DFT results

compound; space group; system; method; remark; result
low quartz (SiO2); -; C_O, charge 0, spin 1, about C1 symmetry, nucleus: O with 2 Si at 1.60 to 1.61 Å, 2.77 Å from the atom with the most spin; r2SCAN on HSE06 geometries; in a test radical the isotropic part was over 25% off the all-electron value; "isotropic hyperfine interaction with the oxygen-17 nucleus -5.84 MHz; anisotropic ¹⁷O hyperfine coupling constant b (A∥ = a + 2b) -1.89 MHz"
indium gallium zinc oxide (InGaZnO4); P2/m, monoclinic; O_i-Hf_In complex, Ga and Zn ordered in rows, charge 0, spin 1/2, on the In site with 6 O at a mean 2.19 Å, about Cs symmetry, nucleus: O with 1 O at 2.02 Å, 1 Zn at 2.07 Å, 1 Hf at 2.08 Å and 1 In at 2.08 Å, part of the defect and with the most spin, mean of 2 alike; r2SCAN on HSE06 geometries; "this charge is never the stable one; in a test radical the isotropic part was over 25% off the all-electron value"; "isotropic hyperfine interaction with the oxygen-17 nucleus -89.0 MHz; anisotropic ¹⁷O hyperfine coupling constant b (A∥ = a + 2b) -79.8 MHz"
sinoite (Si2N2O); -; B_Si, charge 0, spin 1/2, about C1 symmetry, nucleus: O with 2 Si at 1.61 to 1.64 Å, 2.73 Å from the atom with the most spin; PBEsol on HSE06 geometries; -; "isotropic hyperfine interaction with the oxygen-17 nucleus 0.34 MHz; anisotropic ¹⁷O hyperfine coupling constant b (A∥ = a + 2b) -3.90 MHz; quadrupolar coupling constant χ of oxygen-17 -5.04 MHz; local spin population from Voronoi analysis 0.022 electrons"
baddeleyite (ZrO2); -; H_i-C_O complex, charge 0, spin 1/2, on the O site with 3 Zr at a mean 2.09 Å, about C1 symmetry, nucleus: O with 4 Zr at 2.16 to 2.27 Å, 2.88 Å from the atom with the most spin; PBEsol on HSE06 geometries; this charge is never the stable one; "isotropic hyperfine interaction with the oxygen-17 nucleus -9.97 MHz; anisotropic ¹⁷O hyperfine coupling constant b (A∥ = a + 2b) -4.67 MHz; quadrupolar coupling constant χ of oxygen-17 -0.75 MHz; local spin population from Voronoi analysis 0.034 electrons"
baddeleyite-type HfO2; -; Co_i, charge +1, spin 1, about Ci symmetry, nucleus: O with 1 Co at 2.04 Å and 3 Hf at 2.11 to 2.15 Å, 2.04 Å from the atom with the most spin, mean of 2 alike; DFT-HSE06; -; "isotropic hyperfine interaction with the oxygen-17 nucleus -16.7 MHz; anisotropic ¹⁷O hyperfine coupling constant b (A∥ = a + 2b) -3.38 MHz; quadrupolar coupling constant χ of oxygen-17 1.94 MHz; nuclear quadrupole coupling asymmetry η 0.71; local spin population from Voronoi analysis 0.026 electrons; net s-electron spin within the atom's projector augmented-wave sphere 0.004 electrons"
α-Al2O3; R-3c; interstitial H next to interstitial O, charge 0, spin 1/2, about C1 symmetry, nucleus: O with 1 H at 1.00 Å and 2 Al at 1.82 to 1.95 Å, part of the defect, 1.86 Å from the atom with the most spin; PBEsol on HSE06 geometries; this charge is never the stable one; "isotropic hyperfine interaction with the oxygen-17 nucleus -67.7 MHz; anisotropic ¹⁷O hyperfine coupling constant b (A∥ = a + 2b) -65.0 MHz; quadrupolar coupling constant χ of oxygen-17 -2.81 MHz; local spin population from Voronoi analysis 0.344 electrons"